Computed values

Calculations on an O atom (bonded to 1 Ga and 2 Zn at 1.81 to 2.02 Å) in a-InGaZnO4 (cooling rate 270 K/ps) (defect-free, quenched sample 5) with r²SCAN (remark: such values missed their lab check; a learned potential made the glass) yield a ¹⁷O NMR quadrupolar coupling parameter C_Q of 4.34 MHz and a η (EFG) of 0.62.